{"compound": "Cd₂ZnS₂Te (100)", "space_group": "Imm2, no. 44", "system": "thickness t = 8.3 Å", "method": "r²SCAN-L", "CBM depth below vacuum [eV]": 3.87}
{"compound": "Y₂FeNiGe₄", "space_group": "Amm2, no. 38", "method": "DFT (PBEsol)", "mean atomic volume [Å3/atom]": 17.3}
{"compound": "TiPd", "system": "thin film exposing the (010) face, thickness ≈ 11 Å, indices referred to the ordered cell", "method": "DFT (PBEsol)", "density of states within about 0.2 eV of the Fermi energy [states/eV per atom]": 1.358}
{"compound": "In6N2P3Sb", "space_group": "Pm", "system": "Te substituting for P (site 2 of 3), 1 in 6", "method": "hybrid DFT (HSE06)", "density of states within about 0.4 eV of the Fermi energy [states/eV per atom]": 0.114}
{"compound": "Mo₂PtC (10-10)", "space_group": "P-3m1, no. 164", "system": "thickness t = 5.0 Å", "method": "PET-OMAD-S (machine-learned potential)", "surface formation energy [J/m²]": 2.24}
{"compound": "Cs3RbK2Sb2", "space_group": "P3m1", "system": "(11-20) surface, 15.4 Å film", "method": "DFT (r2SCAN)", "surface formation energy [J/m²]": 0.25}
{"compound": "Pd8AuIn2", "space_group": "Immm", "system": "(010) surface, 10.6 Å film", "method": "hybrid DFT (HSE06)", "calculated E_g [eV]": 0.00}
{"compound": "Nb₆Mo₅Al", "space_group": "C2/m, no. 12", "method": "hybrid DFT (HSE06)", "density of states within about 0.4 eV of the Fermi energy [states/eV per atom]": 0.509}